Simulation summary

8-formula-unit SrTiO₃ perovskite supercell with 4 Ca substituted for Sr, one quasi-random cell, (001) film at +2% biaxial strain, space group Pm by r²SCAN+rVV10 (remark: not checked against measurements; for one orientation of the dopants) => ⟨σ∥⟩ (tension positive) 3.7 GPa